Computed values

the aqueous cleavage of the Si-O bond of Si(NH2)2(OH)-OSiH3 (a cluster model of silicon oxynitride) by water (helped by H3PO4), 3 further explicit waters, etchant at 1 mol/L, associative path / ωB97M-V/C-PCM//B3LYP-D4 (remark: this method missed its lab check) / Gibbs energy of the reactant complex relative to the separated reactants (25 °C): -1.7 kJ/mol / Gibbs energy of the first intermediate relative to the separated reactants (adduct, 25 °C): -26.8 kJ/mol / Gibbs energy of the second transition state relative to the separated reactants (H transfer, 25 °C): 1.0 kJ/mol / Gibbs energy of the second intermediate relative to the separated reactants (adduct, 25 °C): -53.0 kJ/mol / Gibbs energy of the third transition state relative to the separated reactants (Si-O forms, 25 °C): -18.4 kJ/mol / Gibbs energy of the third intermediate relative to the separated reactants (adduct, 25 °C): -41.2 kJ/mol
gas-phase reaction GeMe3Et → GeMe3 + Et / PBE0-D3(BJ) / Ge-C distance to the leaving ligand in the reactant: 1.960 Å / total Wiberg-Mayer bond order to the leaving ligand: 0.89 / relaxed force constant of the bond that breaks: 249 N/m / Bader charge on the leaving ligand in the reactant: -0.39 e / electronic dissociation energy to unrelaxed fragments: 358 kJ/mol
underdense amorphous InGaZnO4 of density 5.24 g/cm³, O atom (bonded to 2 Ga and 1 Zn at 1.84 to 2.02 Å), quenched sample no. 7, free of defects / HSE06 on r²SCAN geometries (remark: such values missed their lab check; a learned potential made the glass) / quadrupole coupling C_Q of ¹⁷O: 5.51 MHz
Si2N2O (Cmc21), Fe on Si's site, charge -2, spin 2, about C1 symmetry, nucleus: Si with 1 O at 1.65 Å and 3 N at 1.65 to 1.75 Å, 3.06 Å from the atom with the most spin / PBEsol on HSE06 geometries / net spin on the atom (in its Voronoi cell): 0.013 electrons
the gas-phase reaction BH(NMe2)2 → B(NMe2)2 + H / r²SCAN-D4//PBE0-D3(BJ) (remark: not checked against measurements) / bond dissociation enthalpy at 298 K: 419.7 kJ/mol
BOC(CF3)(CHC(CF3)(O))* → hfac* + B* on the Rh(211) surface, hfac: hexafluoroacetylacetonate / harmonic transition-state theory on rev-vdW-DF2 (remark: this method missed its lab check on barriers; the barrier may be too low, as DFT didn't follow the whole path) / log10 of the forward rate constant in s⁻¹ (200 °C): -1.8 / log10 of the forward rate constant in s⁻¹ (300 °C): 0.9 / log10 of the forward rate constant in s⁻¹ (400 °C): 2.8 / log10 of the backward rate constant in s⁻¹ (300 °C, per site at unit coverages): 5.5
a-Al2O3 (7.2 OH/nm²), reaction [C6H6N]* + Ru(tmm)(CO)3 → [C6H6N]Ru(tmm)(CO)2* + CO (Ru(tmm)(CO)3 = tricarbonyl(trimethylenemethane)ruthenium) at a full inhibitor layer of aniline (bound by aniline + OH* → C6H6N* + H2O; 4.5 per nm²), less one molecule per cell,, in-plane cell area 1.11 nm² / ωB97M-V//r²SCAN+rVV10 (remark: not checked against measurements; an unconfirmed saddle; one patch of a glass that a learned potential made; the slab has a lower form) / transition-state energy (relative to the separated reactants): 1.03 eV / activation barrier (from the adsorbed state): 1.59 eV
Cl on O's site in amorphous In-Ga-Zn oxide (In:Ga:Zn = 2:3:1), at an O site originally bonded to Ga at 1.84 Å, Ga at 1.85 Å, In at 2.16 Å, Fermi level at the conduction band minimum, against ½Cl2 and ½O2 / HISS (remark: a learned potential made the glass; not checked against measurements; one site in one model) / formation energy (charge +1): 2.78 eV